- SiGe in No. 186, -4.5% biaxial strain parallel to (11-20), zero out-of-plane strain: PET-OMAD-S (machine-learned potential) lowest optical phonon at the zone centre (negative if imaginary) 42.74 cm⁻¹
- Ti4Co7Si6 in No. 229: PBEsol density 6.279 g/cm³, mean distance to the nearest neighbour 2.380 Å, lattice constant a 7.420 Å, mean distance from the Si site to its 5 nearest neighbours 2.311 Å
- Si3GeO8 in No. 5: rigid-ion Morse (force field) volume 14.5 Å³/atom
- MoSnS4 in No. 115: LDA lowest optical phonon at the zone centre (negative if imaginary) 81.20 cm⁻¹
- Zn5STe4 in No. 139: PET-OMat-S (machine-learned potential) shear modulus (Hill average) 9.36 GPa, Young's modulus (Hill average) 25.37 GPa, elastic constant C11 67.29 GPa, elastic constant C12 31.51 GPa, elastic constant C13 20.01 GPa, elastic constant C33 25.34 GPa
- BaCaCu2O4 in Amm2, at 2 GPa: PBE volume 14.9 Å³/atom
- NbW3CrN5 in No. 156: LDA density of states within about 0.2 eV of the Fermi level 0.568 states/eV per atom
- Ta3Si3C4Ge2 in P3m1, at 20 GPa: PBE lattice constant a 3.059 Å, lattice constant c 19.37 Å, density 8.679 g/cm³, mean distance to the nearest neighbour 2.020 Å, mean distance from the Ta site to its first shell of neighbours 2.508 Å